Compound	Space group	Method	Remark	Result
Pd$_6$P	No. 14	optB88-vdW//rev-vdW-DF2	not checked against measurements; counts from a falsely ferromagnetic state of an element	formation free energy at 200 °C with harmonic phonons, referenced to solid Pd and black phosphorus -0.290 eV atom⁻¹; formation free energy at 300 °C with harmonic phonons, referenced to solid Pd and black phosphorus -0.292 eV atom⁻¹; formation free energy at 400 °C with harmonic phonons, referenced to solid Pd and black phosphorus -0.294 eV atom⁻¹
trigonal V$_6$C$_5$	-	r2SCAN+rVV10//rev-vdW-DF2	not checked against measurements	free energy of formation at 200 °C from harmonic phonons -0.670 eV atom⁻¹; free energy of formation at 300 °C from harmonic phonons -0.664 eV atom⁻¹; free energy of formation at 400 °C from harmonic phonons -0.658 eV atom⁻¹
γ-Nb$_4$N$_3$	No. 139	RPBE//rev-vdW-DF2	not checked against measurements	formation free energy at 200 °C including harmonic vibrational contributions, with solid Nb and N$_2$ gas at 1 bar as reference states -0.639 eV atom⁻¹; formation free energy at 300 °C including harmonic vibrational contributions, with solid Nb and N$_2$ gas at 1 bar as reference states -0.598 eV atom⁻¹; formation free energy at 400 °C including harmonic vibrational contributions, with solid Nb and N$_2$ gas at 1 bar as reference states -0.557 eV atom⁻¹
Co$_2$Si	No. 62	r2SCAN+rVV10//rev-vdW-DF2	not checked against measurements	free energy of formation at 200 °C from harmonic phonons -0.346 eV atom⁻¹; free energy of formation at 300 °C from harmonic phonons -0.345 eV atom⁻¹; free energy of formation at 400 °C from harmonic phonons -0.344 eV atom⁻¹